{"compound": "KLaTi₂O₆", "space_group": "Amm2", "system": "point defect N_{O} (site 3 of 3), sublattice concentration 1/18", "method": "GGA-PBE", "length of lattice vector a [Å]": 7.913, "cell parameter along the b axis [Å]": 5.596, "lattice parameter c [Å]": 5.605, "avg. dopant–NN distance (2 neighbors) [Å]": 1.970, "relative change in volume per atom [%]": 0.834}
{"compound": "HfZrTi₂N₄", "space_group": "Cmmm", "system": "point defect W_{Hf}, sublattice concentration 1/4", "method": "GGA-PBE", "length of lattice vector a [Å]": 6.259, "cell parameter along the b axis [Å]": 8.813, "lattice parameter c [Å]": 3.125, "avg. dopant–NN distance (6 neighbors) [Å]": 2.182, "relative change in volume per atom [%]": -1.085}